DFT results

Crystal & Space group & Method & Calculated optical absorption onset relative to E$_{g}$ [eV] & E$_{onset}$ (direct absorption, α = 10/μm) [eV] & Direct absorption coefficient at 589 nm [per μm] & Photovoltaic efficiency limit of a 0.5 μm film from direct optical transitions [%] \\
\hline
AcNiReO$_{6}$ & #149 & r2SCAN+U shifted to the HSE06 gap & 0.06 & 3.05 & 0.00 & 13.2 \\
CaMgGe$_{2}$S$_{6}$ & #15 & r2SCAN shifted to the HSE06 gap & 0.16 & 3.33 & 0.00 & 10.9 \\